{"formula": "gas-phase dissociative electron attachment e⁻ + SiF(NHMe) → SiF + NHMe⁻", "xc": "ωB97M-V//ωB97X-D3(BJ)", "remark": "not checked against measurements", "thermochemical threshold energy at 0 K [eV]": 4.05}
{"formula": "gas-phase dissociative electron attachment e⁻ + Ge(O)Me → GeMe + O⁻", "xc": "ωB97M-V//ωB97X-D3(BJ)", "remark": "not checked against measurements", "thermochemical threshold energy at 0 K [eV]": 3.06}
{"formula": "the gas-phase dissociative electron attachment e⁻ + NbBr4 → NbBr3 + Br⁻", "xc": "PBE0-D3(BJ)//ωB97X-D3(BJ)", "remark": "not checked against measurements", "thermochemical threshold energy at 0 K [eV]": 0.26}
{"formula": "gas-phase dissociative electron attachment e⁻ + WOCl4(OMe2) → WCl4(OMe2) + O⁻", "xc": "PBE0-D3(BJ)//ωB97X-D3(BJ)", "remark": "not checked against measurements", "thermochemical threshold energy at 0 K [eV]": 4.44}
{"formula": "gas-phase dissociative ionization e⁻ + TeH(iPr) → TeH + iPr⁺ + 2 e⁻", "xc": "PBE0-D3(BJ)//ωB97X-D3(BJ)", "remark": "not checked against measurements", "thermochemical threshold energy at 0 K [eV]": 9.37}
{"formula": "gas-phase dissociative ionization e⁻ + BMe2(NH2) → BMe(NH2)⁺ + CH3 + 2 e⁻", "xc": "r²SCAN-D4//ωB97X-D3(BJ)", "remark": "not checked against measurements", "thermochemical threshold energy at 0 K [eV]": 10.28}
{"formula": "gas-phase dissociative ionization e⁻ + CNMe → NMe⁺ (rearranged) + C + 2 e⁻", "case": "parent molecule: methyl isocyanide", "xc": "ωB97M-V//ωB97X-D3(BJ)", "thermochemical threshold energy at 0 K [eV]": 16.36}
{"formula": "the gas-phase dissociative electron attachment e⁻ + (SiF3)2O → SiF3OSiF2⁻ + F", "case": "parent molecule: hexafluorodisiloxane", "xc": "CCSD(T)//ωB97X-D3(BJ)", "remark": "not checked against measurements", "thermochemical threshold energy at 0 K [eV]": 4.38}
{"formula": "the gas-phase dissociative ionization e⁻ + BCl2(NH2) → BCl2 + NH2⁺ + 2 e⁻", "xc": "PBE0-D3(BJ)//ωB97X-D3(BJ)", "remark": "not checked against measurements", "thermochemical threshold energy at 0 K [eV]": 16.74}
{"formula": "gas-phase dissociative ionization e⁻ + Zn(NMe2)2 → Zn(NMe2) + NMe2⁺ + 2 e⁻", "xc": "PBE0-D3(BJ)//ωB97X-D3(BJ)", "remark": "not checked against measurements; a ground state's spin is unsure; the ion is taken intact, though it has a lower isomer", "thermochemical threshold energy at 0 K [eV]": 11.50}
{"formula": "gas-phase dissociative ionization e⁻ + InH2(SiMe3) → InH2 + SiMe3⁺ + 2 e⁻", "xc": "CCSD(T)//ωB97X-D3(BJ)", "remark": "not checked against measurements", "thermochemical threshold energy at 0 K [eV]": 8.95}
{"formula": "NbOCl + Cl⁺ + 2e⁻ channel in the electron ionization of gas-phase NbOCl₂", "xc": "B2GP-PLYP-D3(BJ)//ωB97X-D3(BJ)", "remark": "not checked against measurements", "thermochemical threshold energy at 0 K [eV]": 17.79}
{"formula": "reaction CF₃CH₂CH₃(g) + e⁻ → CF₃⁺(g) + C₂H₅(g) + 2e⁻", "case": "parent molecule: 1,1,1-trifluoropropane", "xc": "CCSD(T)//ωB97X-D3(BJ)", "thermochemical threshold energy at 0 K [eV]": 13.38}
{"formula": "gas-phase dissociative ionization e⁻ + YCl3(SMe2) → YCl3⁺ + Me2S + 2 e⁻", "xc": "B2GP-PLYP-D3(BJ)//ωB97X-D3(BJ)", "remark": "not checked against measurements", "thermochemical threshold energy at 0 K [eV]": 12.00}
{"formula": "gas-phase ion-pair formation e⁻ + nPrCHO → CH2CHO⁻ + C2H5⁺ + e⁻", "case": "parent molecule: butanal", "xc": "CCSD(T)//ωB97X-D3(BJ)", "remark": "not checked against measurements", "thermochemical threshold energy at 0 K [eV]": 9.78}
{"formula": "gas-phase dissociative ionization e⁻ + ZnHEt → ZnH⁺ + C2H5 + 2 e⁻", "xc": "ωB97M-V//ωB97X-D3(BJ)", "remark": "not checked against measurements", "thermochemical threshold energy at 0 K [eV]": 10.68}
{"formula": "the gas-phase dissociative electron attachment e⁻ + TiCl2Br → TiClBr⁻ + Cl", "xc": "ωB97M-V//ωB97X-D3(BJ)", "remark": "not checked against measurements; a ground state's spin is unsure", "thermochemical threshold energy at 0 K [eV]": 3.03}
{"formula": "reaction OsF₂(g) + e⁻ → OsF⁺(g) + F⁻(g) + e⁻", "xc": "B2GP-PLYP-D3(BJ)//ωB97X-D3(BJ)", "remark": "not checked against measurements", "thermochemical threshold energy at 0 K [eV]": 10.71}
{"formula": "gas-phase dissociative electron attachment e⁻ + SiMe2Br2 → SiMe2Br + Br⁻", "xc": "ωB97M-V//ωB97X-D3(BJ)", "remark": "not checked against measurements", "thermochemical threshold energy at 0 K [eV]": 0.93}
{"formula": "the gas-phase dissociative ionization e⁻ + TeO(OH) → TeO⁺ + OH + 2 e⁻", "xc": "B2GP-PLYP-D3(BJ)//ωB97X-D3(BJ)", "remark": "not checked against measurements", "thermochemical threshold energy at 0 K [eV]": 11.80}
{"formula": "gas-phase dissociative ionization e⁻ + AcOtBu → tBu⁺ + OAc + 2 e⁻", "case": "parent molecule: tert-butyl acetate", "xc": "B2GP-PLYP-D3(BJ)//ωB97X-D3(BJ)", "remark": "this method's mean absolute error is over its lab check's limit", "thermochemical threshold energy at 0 K [eV]": 10.36}
{"formula": "gas-phase ion-pair formation e⁻ + GeMeBr3 → GeBr3⁻ + CH3⁺ + e⁻", "xc": "B2GP-PLYP-D3(BJ)//ωB97X-D3(BJ)", "remark": "not checked against measurements", "thermochemical threshold energy at 0 K [eV]": 9.13}
{"formula": "gas-phase dissociative ionization e⁻ + TaMeCl4 → TaCl4⁺ + CH3 + 2 e⁻", "xc": "PBE0-D3(BJ)//ωB97X-D3(BJ)", "remark": "not checked against measurements", "thermochemical threshold energy at 0 K [eV]": 9.45}
{"formula": "gas-phase dissociative electron attachment e⁻ + SiMe(OSiH3) → SiMe⁻ + SiH3O", "xc": "r²SCAN-D4//ωB97X-D3(BJ)", "remark": "not checked against measurements", "thermochemical threshold energy at 0 K [eV]": 4.14}